Simulation summary

Compound  Case  Method  Remark  Defect-induced shift of the same atom's O K-edge onset [eV]  Shift in the center of gravity of the O K-edge absorption relative to the same atom without the defect [eV]
a-InGaZnO₄ (low density, 5.24 g/cc)  O atom (of a hydroxyl; neighbours Ga at 1.93 Å (which has 4 O), In at 2.36 Å (6 O), Zn at 2.44 Å (5 O); H at 0.967 Å; 0.97 Å from the defect) at interstitial H (charge +1; as a hydroxyl; nearest metals Ga at 2.5 Å, Zn at 2.7 Å, In at 2.9 Å, Ga at 3.0 Å and In at 3.0 Å)  r2SCAN with half a core hole  such values missed their lab check; a learned potential made the glass  2.29  1.17